[r²SCAN+rVV10] iron cluster (n = 6) on a bare RuO2(110) substrate, adsorption only, no surface reaction (remark: this method missed its lab check; rests on an intact structure that is metastable against reacting with the surface; the slab's magnetism may be an artefact): E_upright/heaped − E_flat = 0.87 eV
[HSE06] an O vacancy with added 2 F near the interface of amorphous HfO2 on amorphous InGaZn4O7, 1.8 Å into the amorphous HfO2 from interface 1 (remark: one site in one model; the defect moves or rebonds away from this site; a lower structure may be missing; not checked against measurements): Eb (positive = bound) vs. 2 isolated interstitial F atoms 4.1 Å into a-HfO2, EF at the VBM of a-InGaZn4O7 = 0.19 eV, interstitial-F binding energy (positive if bound) relative to 2 separate F_i 4.1 Å into amorphous HfO2, Fermi energy at the a-InGaZn4O7 gap center = 0.19 eV
[LC-ωPBE-D3(BJ)/SMD//B3LYP-D4] the aqueous cleavage of the In-P bond of In(OH)2(H2O)-PH2 (a cluster model of InP) by water, 4 further explicit waters, in pure water, hydrolysis (remark: this method missed its lab check; includes the metal's uptake of water; the metal may hold too few waters): Gibbs energy change ΔG for forming the prereaction complex from the separated reactants at 25 °C = -6.8 kJ mol⁻¹
[rev-vdW-DF2] subsurface interstitial P under the Al-terminated Al3Ti(110) surface, 1.4 P atoms/nm², most stable site 2.15 to 5 Å deep (remark: this method missed its lab check on pure metals; metastable, as a structure with a displaced host atom lies over 1 eV lower): E_abs = E(host + P) − E(host) − [E(PH3, gas) − 3/2 E(H2, gas)] = 0.95 eV, energy difference ΔE with respect to P at the surface adsorption site = 2.00 eV
[HSE06 on r²SCAN geometries] amorphous 1:3:6 indium-gallium-zinc oxide, Zn atom (bonded to 4 O at 1.89 to 2.05 Å), pristine, quenched model 8 (remark: such values missed their lab check; a learned potential made the glass; the sign means little, as η is near 1): ⁶⁷Zn quadrupolar coupling constant C_Q = -19.1 MHz
[r²SCAN+rVV10] TiN(111), with a full layer of NH in the places of the next N, surface Ti atom (bonded to 2 N, and to 3 O of the adsorbate; 1.4 Å above the adsorbate-free surface's top heavy atom) beside reacted O3 (split into HO2 (with H from the slab, on Ti) and O (on Ti)), coverage 1.08 per nm² (remark: an idealized termination; other products may be lower): shortest Ti–N bond length = 2.04 Å, longest Ti-N bond distance = 2.12 Å, minimum Ti–O bond distance to the adsorbed species = 1.66 Å, largest Ti(surface)–O(adsorbate) bond distance = 2.10 Å
[r²SCAN on HSE06 geometries] alpha-quartz SiO2, complex formed by Zr at the Si position and F at the O position (ZrSi–FO), charge 0, spin 1/2, about C1 symmetry, nucleus: Zr with 3 O at 1.92 to 1.95 Å and 1 F at 2.24 Å, part of the defect and with the most spin (remark: hardly checked against measurements for such a metal; this charge is never the stable one; the orbital term is left out, and may be large; the isotropic part lacks core polarization; in a test radical the isotropic part was over 25% off the all-electron value): ⁹¹Zr anisotropic hyperfine coupling constant b (A∥ = a + 2b) = -13.8 MHz
[r²SCAN+rVV10] Ru(0001), with a quarter layer of O in hcp hollows (2×2), band of the symmetric Ru-O stretch of O bonded to Hf and two Ru (one mode per cell) at the reacting site after the step HfCl4 → HfCl3* + Cl*, in-plane cell area of 1.0 nm² (remark: such values missed their lab check in r2SCAN+rVV10; the product may have lower forms): harmonic normal-mode frequency = 384 cm⁻¹
[r2SCAN] TaSi2 in P6222, C40 structure, in tension along [0001], other stresses relaxed (remark: not checked against measurements; in r2SCAN an instability sets in before the peak): engineering tensile strain at peak stress = 20 %
[r2SCAN] amorphous Ga2O3, metal with a share of the trapped electrons at an O vacancy (charge 0) (remark: such values missed their lab check; a learned potential made the glass; some sites include a lasting rearrangement of the glass): gallium-71 quadrupolar coupling magnitude C_Q averaged across 62 sites where the atom is gallium = 22.0 MHz, minimum magnitude of C_Q(⁷¹Ga) over 62 such Ga sites = 5.7 MHz, upper end of the range of unsigned ⁷¹Ga quadrupole couplings C_Q at 62 such gallium sites = 35.5 MHz, 1σ scatter in the magnitude of C_Q(⁷¹Ga) over 62 sites occupied by Ga = 6.5 MHz, mean absolute quadrupolar coupling constant C_Q (e²qQ/h) of ⁷¹Ga over the 41 sites with 3 O neighbours = 23.6 MHz, mean absolute quadrupolar coupling constant C_Q (e²qQ/h) of ⁷¹Ga over the 19 sites with 4 O neighbours = 19.9 MHz
[optB88-vdW//rev-vdW-DF2] the reaction PtCl2(CO)2* → PtCl2(CO)* + CO* on Si-terminated PtSi(011) (axes b < a < c) precovered with 3.8 N(CH3)2 per nm², 1.58 nm² cell (remark: the same calculation in rev-vdW-DF2 missed its lab check on clean surfaces' barriers; DFT didn't follow the whole path; it binds differently on the clean surface; the clean surface's value is doubtful): transition-state energy relative to that on the clean surface, both referenced to the gas phase = 1.06 eV
[DD-PBE0 on HSE06 geometries] diamond-cubic Ge in Fd-3m, Sb on Ge's site next to a vacancy of Ge, at the measured lattice, charge 0, spin 1/2, about Cs symmetry, nucleus: Sb with 3 Ge at 2.64 to 2.66 Å, part of the defect, 3.56 Å from the atom with the most spin: ¹²¹Sb NQCC = 189 MHz, ∫(ρ↑ − ρ↓) dV over the atom's Voronoi cell = 0.013 electrons
[PBEsol] W-for-Si substitution at the Ru(0001)/Si-terminated CoSi2(111) CSL interface, one solute per 0.86 nm² of interface, lattice-matched at 7:13 surface cells with a 5.2° twist, mismatch strain of 2% and 2% taken up by Ru (remark: the same calculation in r2SCAN missed its lab check; an idealized interface, with no sites tried inside the Ru; the conductor would break within itself first): Rice-Wang change in cleavage work per impurity atom (negative when embrittling), impurity left on the Ru side of the cleaved interface = 2.73 eV
[ωB97X-D3(BJ)] transition state for the gas-phase ligand-exchange reaction BBr(CH3)2 + Al(CH3)3 → B(CH3)3 + Al(CH3)2Br, on the singlet potential energy surface: bond-forming Al···Br distance = 2.58 Å, Al–Br Mayer bond order (forming bond) = 0.40
[PBEsol] amorphous InGaZnO4 surface with 6.9 OH groups per nm², band of the symmetric Si-Cl stretch of Cl bonded to Si (the 2nd highest in wavenumber of 3 such; one mode per cell) at the reacting site before the step O-Si(SiCl3)Cl2* + H2O → O-Si(SiCl3)Cl(OH)* + HCl (earlier: Si2Cl6 binds at O-H and loses Cl as HCl; SiCl3 = trichlorosilyl), in-plane cell area of 1.2 nm² (remark: such values missed their lab check in r2SCAN+rVV10; one small patch, and a learned potential made the glass): harmonic normal-mode frequency = 439 cm⁻¹
[r²SCAN+rVV10] initially bare 4H-SiC(11-20), after adsorbing 7.5 Cl per nm², removal of one surface atom as SiCl4(g), 1.07 nm² cell (remark: not checked against measurements; an upper bound): energy required for removal at the least strongly held site found, any ligands being taken from the surface = 4.35 eV
[r²SCAN on HSE06 geometries] B4 ZnO, complex formed by N at the O position and Ag at the Zn position (NO–AgZn), net charge +2, S = 1 spin state, roughly Cs-symmetric (remark: such values missed their lab check; not corrected for spin contamination): spin-spin dipolar zero-field splitting parameter D = 26604 MHz, magnitude of the transverse zero-field splitting from dipolar spin-spin coupling alone = 639 MHz
[r2SCAN] lead selenide (PbSe) in Fm-3m, #225, (110) facet, slab thickness 17.5 Å, stepped cleavage surface, lateral cell dimensions 6.18 × 8.74 Å, Pb at depth 0.13 Å from the uppermost atom: Bader charge = 0.90 e, d_min(Pb-Se) = 2.841 Å
[PBEsol on HSE06 geometries] monoclinic HfO2 in P21/c, Nb on Hf's site next to Sn on Hf's site, charge 0, spin 1/2, about C1 symmetry, nucleus: Hf with 7 O at 2.03 to 2.25 Å, 3.28 Å from the atom with the most spin (remark: hardly checked against measurements for such a metal; the isotropic part lacks core polarization): isotropic hyperfine coupling constant of ¹⁷⁷Hf = 5.42 MHz, ¹⁷⁷Hf anisotropic hyperfine parameter b (A∥ = a + 2b) = 0.36 MHz
[PBE0-D3(BJ)/SMD//B3LYP-D4] Si–O scission in Si(OH)3-OH(aq) by F⁻(aq), explicit solvation by 6 further H2O, 1 mol dm⁻³ etchant, by an associative mechanism (remark: this method missed its lab check; the change with temperature is unreliable): log10 of the per-bond transition state theory rate in s⁻¹ at 80 °C in 1 M etchant = 1.7
[HSE06] V_O + N near the interface of a-HfO2 on a-SiO2, d_int = 0.3 Å (in a-HfO2, from interface #1) (remark: one site in one model): net spin polarization N↑ − N↓ in charge state 0 = 1 μ_B, minimum bond length at the N atom (N–Si bond), charge state 0 = 1.721 Å, IAO partial charge on N (charge state 0) = -0.77 e, Hirshfeld spin on the main spin-bearing atom, N, q = 0 = 0.75 μ_B
[RPBE//r²SCAN+rVV10] (01-12) GaF3 at the fivefold site, reaction Ga(SCH3)3* → Ga vacancy + Ga(SCH3)3(g) at a top Ga atom (originally bonded to 5 F), surface area of 2.01 nm² per cell (remark: not checked against measurements; a state may be metastable): energy required for desorption of the etch product = 1.08 eV
[rev-vdW-DF2] transition state for diffusion of N into the Al-terminated θ-CuAl2(001) surface, 9.6×10¹⁴ N atoms/cm² adlayer (7 per cell), weakest-bound atom, others on the surface, between most stable sites at ≤ 2.15 Å and 2.15–5 Å depth (remark: the layer reconstructs the surface, and other reconstructions may be lower; a whole plane shifted sideways, so it may depend on the slab's size; the saddle leads to a state with another adatom moved): max. host atom displacement (combined effect of all N in the cell) = 1.41 Å, host-lattice strain energy per cell due to all N atoms = 3.84 eV
[r²SCAN+rVV10] clean bixbyite In2O3(111) surface, surface In atom (bonded to 5 O, and to I of the adsorbate; 0.8 Å below the adsorbate-free surface's top heavy atom) beside reacted SiH2I2 (split into H2ISi (on O) and I (on In)), coverage 0.56 × 10¹⁴ cm⁻² (remark: other products may be lower): shortest In–O bond length = 2.15 Å, longest In-O bond distance = 2.22 Å, In–I bond length to the adsorbate = 3.10 Å